First-principles data

Hf₂ZrC₃ in P-1, No. 2 / r2SCAN meta-GGA / electronic density of states near the Fermi level (within about 0.4 eV): 0.129 states/eV per atom
Mo₃Al₂C in P4₁32, No. 213 / HSE06 hybrid DFT / electronic density of states near the Fermi level (within about 0.4 eV): 0.488 states/eV per atom
Ti₂NAs in R3m, No. 160, neutral V_Ti (site 1 of 2), calculated in a cell of 28 atoms / HSE06 hybrid DFT / electronic density of states near the Fermi level (within about 0.4 eV): 0.316 states/eV per atom
Ca₂Au₃InGa₄ in P-4m2, No. 115 / r2SCAN meta-GGA / electronic density of states near the Fermi level (within about 0.4 eV): 0.381 states/eV per atom
La₂PTe in R-3m, No. 166, neutral V_Te, calculated in a cell of 28 atoms / r2SCAN meta-GGA / electronic density of states near the Fermi level (within about 0.4 eV): 0.514 states/eV per atom
Ca₂ScAg₄Ge₃ in P-4m2, No. 115 / DFT (PBEsol) / electronic density of states near the Fermi level (within about 0.4 eV): 0.435 states/eV per atom
Y5Co2Pt in Fmmm, Zn substituting for Co, 1 in 8 / BLYP / electronic density of states near the Fermi level (within about 0.4 eV): 1.016 states/eV per atom
CaZrFe4Si4 in P4/mmm, Ge substituting for Si (5-fold site), 1 in 16 / HLE17 / electronic density of states near the Fermi level (within about 0.4 eV): 0.776 states/eV per atom / degree of spin polarisation around EF: -38.83 % / maximum local spin moment: 2.161 Bohr magnetons
Ba₂Pt₆BSb in R-3m, No. 166, neutral V_Pt, calculated in a cell of 30 atoms / rev-vdW-DF2 / electronic density of states near the Fermi level (within about 0.4 eV): 0.440 states/eV per atom
Ta₃B₄ in Immm, No. 71 / WC / electronic density of states near the Fermi level (within about 0.4 eV): 0.271 states/eV per atom
C15 ytterbium dialuminide, Si_Al, sublattice concentration 1/16 / DFT (PBEsol) (remark: doubtful) / electronic density of states near the Fermi level (within about 0.4 eV): 3.139 states/eV per atom
Mn₅NiS₈ in I-4m2, No. 119 / GAM / electronic density of states near the Fermi level (within about 0.4 eV): 0.500 states/eV per atom / degree of spin polarisation around EF: 50.51 % / maximum local spin moment: 3.773 Bohr magnetons
Ba₂Pt₃ZnSi₄ in C222, No. 21 / HSE06 hybrid DFT / electronic density of states near the Fermi level (within about 0.4 eV): 0.373 states/eV per atom
triiron aluminide in Fm-3m, No. 225, Pb_Al, 25% Pb doping / TM / electronic density of states near the Fermi level (within about 0.4 eV): 0.892 states/eV per atom / degree of spin polarisation around EF: -40.14 % / net spin magnetization integrated over the cell: 25.19 Bohr magnetons / maximum local spin moment: 2.487 Bohr magnetons
MgAu₅Al in P4/mmm, No. 123, In_Au (12-fold site), sublattice concentration 1/20 / r2SCAN+SOC (remark: doubtful) / electronic density of states near the Fermi level (within about 0.4 eV): 0.258 states/eV per atom
TiSbTe in C2/m, No. 12, neutral V_Sb, calculated in a cell of 30 atoms / HSE06 hybrid DFT / electronic density of states near the Fermi level (within about 0.4 eV): 0.283 states/eV per atom
CaSc₂In₃ in P4/mmm, No. 123 / DFT (PBEsol) / electronic density of states near the Fermi level (within about 0.4 eV): 0.694 states/eV per atom
Ti2FeCoSb2 in I-42d / DFT (PBEsol) / electronic density of states near the Fermi level (within about 0.4 eV): 0.982 states/eV per atom / degree of spin polarisation around EF: -26.77 % / maximum local spin moment: 0.815 Bohr magnetons
Sr₃Pd₇Al₂ in C2/m, No. 12, neutral Pd_Al, calculated in a cell of 36 atoms / HSE06 hybrid DFT / electronic density of states near the Fermi level (within about 0.4 eV): 0.288 states/eV per atom
Nb₁₃Au₃ in Amm2, No. 38, neutral Au_Nb (site 2 of 7), calculated in a cell of 32 atoms / r2SCAN meta-GGA / electronic density of states near the Fermi level (within about 0.4 eV): 0.814 states/eV per atom
RhPdIn₂ in P4/mmm, No. 123 / MS-PBEl / electronic density of states near the Fermi level (within about 0.4 eV): 0.439 states/eV per atom
CuNiIrS4 in Imma, Mn substituting for Ni, 1 in 4 / DFT (PBEsol) / electronic density of states near the Fermi level (within about 0.4 eV): 0.468 states/eV per atom / degree of spin polarisation around EF: -0.95 % / net spin magnetization integrated over the cell: 2.676 Bohr magnetons / maximum local spin moment: 2.585 Bohr magnetons
Nb3Si2 in P4/mbm, Li substituting for Si, 12.5% Li / HSE06 hybrid DFT / electronic density of states near the Fermi level (within about 0.4 eV): 0.356 states/eV per atom
Nb3Rh in Pm-3n / DFT (PBEsol) / electronic density of states near the Fermi level (within about 0.4 eV): 0.911 states/eV per atom / isotropic shear modulus μ (Hill approximation): 92.76 GPa / E_VRH: 244.0 GPa / elastic constant C11: 412.4 GPa / elastic constant C12: 123.9 GPa / elastic constant C44: 68.49 GPa